Calculated properties

Calculations on Mn1 Re1 Si1 (Pnma, orthorhombic) with PBEsol with spin-orbit coupling in second variation yield an orbital moment of the most magnetic atom in PBEsol of 0.10 μB.

Calculations on AcMnGe (P4/nmm) with PBEsol with spin-orbit coupling in second variation yield an orbital moment of the most magnetic atom in PBEsol of -0.016 μB.